Compound, Case, Method, Remark, Enthalpy change from reactants to products at 298 K [kJ/mol]
gas-phase formation of GaHF2 and Al(CH3)2F from GaF3 and AlH(CH3)2 via ligand exchange, -, PW6B95-D3(BJ)//ωB97X-D3(BJ), not checked against measurements, -144.6
the gas-phase oxidative addition Ru(cymene) + SiH2Cl2 → RuH(SiHCl2)(cymene), cymene: p-cymene, r2SCAN-D4//ωB97X-D3(BJ) (ωB97X-V for some structures), the same calculation in ωB97M-V missed its lab check on transition metals' reaction enthalpies, -282.6